Calculated properties

Compound, Symmetry, System, Method, Remark, Result
ordered In0.875Ga0.125Se, "Pm, no. 6", "P-for-Se substitution (site 8 of 8), 6.25% P doping", PBE+D3(BJ), -, unit cell dimension a 6.967 Å; b-axis lattice constant 4.016 Å; unit-cell edge length c 16.37 Å; average distance from the dopant site to its 3 nearest neighbors 2.512 Å; change in average atomic volume -0.875 %
In2Ga4AsSb5, Pm, -, LDA, -, average DOS within approximately ±0.4 eV of the Fermi level 0.080 states/eV per atom
Nb2Ti3N5, "I4/mmm, no. 139", -, PBE, doubtful: it includes the strain energy of another functional's geometry, formation energy -1.63 eV/atom
TiLiO2, "I4_1/amd, no. 141", "(001) surface plane, t_film = 4.2 Å", LDA, doubtful: it includes the strain energy of another functional's geometry, γ_surf 1.16 J/m²